First-principles data

| Compound | Space group | Functional | First-neighbor distance r(Cs–H) [angstrom] |
|---|---|---|---|
| CsH | Cmcm | r2SCAN+rVV10 | 3.09 |